Computed values

When Ba2EuNpO6 in P-1 is calculated with r²SCAN+U, the average atomic basin volume of barium from Bader analysis is 24.2 Å³, the average atomic basin volume of europium from Bader analysis is 16.0 Å³, the average atomic basin volume of neptunium from Bader analysis is 14.3 Å³ and the average atomic basin volume of oxygen from Bader analysis is 15.1 Å³.

We ran r2SCAN meta-GGA on Ti2Sn in P63/mmc and found that its Ti 3d PDOS per atom integrated over occupied states is 3.0, its occupied Ti 3d band center relative to the Fermi level is -1.41 eV, its Sn 5s PDOS per atom integrated over occupied states is 1.4, its occupied Sn 5s band center relative to the Fermi level is -8.36 eV, its Sn 5p PDOS per atom integrated over occupied states is 3.2 and its occupied Sn 5p band center relative to the Fermi level is -3.20 eV.

We ran r²SCAN+rVV10 shifted to the HSE06 gap on C10H14Cl4N4Zn in C2/c and found that its static refractive index n(0) is 1.75, its electronic dielectric constant is 3.06, its refractive index at 589 nm is 1.79, its long-wavelength refractive-index anisotropy is 0.220, its Δn(589 nm) is 0.242 and its V_d is 22.

We ran r2SCAN meta-GGA on LaScPd3 in P21/c and found that its ρλ along the worst axis is 43.7 ×10⁻¹⁶ Ω m².